monoclinic AgInTeSe in Cc, P1-ordered, unlike-pair fraction 67% by r²SCAN => energy relative to the I212121 order -4.551 meV/atom